clean GaSb (110), reaction Ga(C2H5)3(g) → Ga(C2H5)2* + C2H5* (dissociative adsorption; Ga(C2H5)2 goes to the Sb atom and C2H5 to the Ga atom) at two bonded surface atoms (bare Ga and bare Sb), 1.58 nm² surface cell by r2SCAN+rVV10 → net charge of the reacting Sb atom from Bader analysis of the transition state -0.50 e, net charge of the reacting C atom from Bader analysis of the transition state -0.45 e